Simulation summary

| formula | space group | case | functional | remark | result |
|---|---|---|---|---|---|
| Sr2RhO2S2 | Imm2 | uniaxial strain ∥ [001]: -1.5% | PBE | - | mean density of states in a window of roughly ±0.2 eV centred on EF 0.477 states/eV per atom; near-EF spin polarization -54.06 %; maximum site-projected spin moment 0.382 Bohr magnetons; strain energy Es 1.919 meV per atom; uniaxial stress (tension positive) -2.060 GPa |
| Mn2NCl | P3m1 | biaxially strained by -1.2% in the (0001) plane | PBE | - | mean density of states in a window of roughly ±0.2 eV centred on EF 0.575 states/eV per atom; mean carrier speed at the Fermi energy 2.051 10⁵ m/s; near-EF spin polarization 27.29 %; maximum site-projected spin moment 3.260 Bohr magnetons; strain energy Es 4.391 meV per atom; avg. in-plane stress (+ = tension) -4.378 GPa |
| intermetallic PtFe2 | P-3m1 | - | LDA | - | mean density of states in a window of roughly ±0.2 eV centred on EF 1.231 states/eV per atom; mean carrier speed at the Fermi energy 2.587 10⁵ m/s; near-EF spin polarization -65.54 %; maximum site-projected spin moment 2.638 Bohr magnetons |
| HgAsSe2 | R-3m | - | PBEsol+D3(BJ) | - | mean density of states in a window of roughly ±0.2 eV centred on EF 0.441 states/eV per atom; mean carrier speed at the Fermi energy 7.877 10⁵ m/s |
| intermetallic CuFeCoAu | Pmm2 | +1.6% biaxial strain parallel to (001), zero out-of-plane strain | PBE | - | mean density of states in a window of roughly ±0.2 eV centred on EF 0.601 states/eV per atom; mean carrier speed at the Fermi energy 4.203 10⁵ m/s; near-EF spin polarization -43.74 %; maximum site-projected spin moment 2.898 Bohr magnetons; avg. in-plane stress (+ = tension) 4.776 GPa |
| fcc tungsten | - | - | PBEsol | - | mean density of states in a window of roughly ±0.2 eV centred on EF 1.265 states/eV per atom; mean carrier speed at the Fermi energy 4.869 10⁵ m/s |
| NiAs-type manganese(II) telluride | - | -3% biaxial strain parallel to (0001), zero out-of-plane strain | PBE+rVV10L | doubtful | mean density of states in a window of roughly ±0.2 eV centred on EF 0.259 states/eV per atom |
| intermetallic In3GaBi4 | P-43m | - | PBEsol | - | mean density of states in a window of roughly ±0.2 eV centred on EF 0.104 states/eV per atom |